Simulation summary

Task: estimate the r2SCAN+SOC result for Ca5Ag (P4/mmm).
Answer: D(E) averaged from about 0.2 eV below to about 0.2 eV above E$_F$ 1.020 states/eV per atom

Q: What does PBEsol give for Sc$_2$Ni$_6$Si (P$\bar{3}$m1)?
A: The D(E) averaged from about 0.2 eV below to about 0.2 eV above E$_F$ is 0.551 states/eV per atom, the G$_H$ is 42.23 GPa, the E$_{VRH}$ is 117.1 GPa, the C$_{11}$ is 279.1 GPa, the C$_{12}$ is 110.4 GPa and the C$_{13}$ is 126.8 GPa.

Q: What does rVV10 give for an atomically thin sheet of NbV$_3$Te$_8$ (R$\bar{3}$m) (1 layer)?
A: The D(E) averaged from about 0.2 eV below to about 0.2 eV above E$_F$ is 0.595 states/eV per atom, the spin polarization around the Fermi energy is 35.36 % and the highest spin magnetic moment among all atomic sites is 1.247 μ_B.

Task: estimate the PBEsol result for La2ZnIn (P4/mmm).
Answer: D(E) averaged from about 0.2 eV below to about 0.2 eV above E$_F$ 0.924 states/eV per atom, Fermi velocity averaged over the Fermi surface 2.926 10⁵ m/s, G$_H$ 22.71 GPa, E$_{VRH}$ 59.44 GPa, C$_{11}$ 68.16 GPa and C$_{12}$ 42.35 GPa